formula  symmetry  system  method  valence band maximum below the vacuum level [eV]
Ba4InNbO8(0 1 0)  Cmmm  outermost layer O, subsurface Ba2O, from the bulk band edges  r2SCAN  3.9
Mg2CdSe3(0 1 0)  Cc  outermost layer MgCdSe2, subsurface Mg2Se2, from the bulk band edges  HSE06  6.8
RbCrO3Cl  P21/c  (001) surface, ending in O over O, from the bulk band edges  r2SCAN  7.7
orthorhombic Al2Mo3O12(0 1 0)  -  outermost layer 4 O, subsurface Mo and 2 Mo, from the bulk band edges  r2SCAN  10.2
LiCa2C3H(1 1 0)  P4/mbm  outermost layer Li2H2, subsurface Ca, from the bulk band edges  HSE06  2.4
Hg2(H4TeO6)(H6TeO6)·2H2O(1 0 -1)  P-1  outermost layer H, subsurface O (out of HO3), a half layer of H and H, from the bulk band edges  HSE06  6.8
HfTiO4(1 0 -1)  P2/c  outermost layer O, subsurface HfTiO2, from the bulk band edges  HSE06  7.5
Au2SnF8(0 1 -1)  P-1  outermost layer F, subsurface F and F, from the bulk band edges  r2SCAN+rVV10  9.1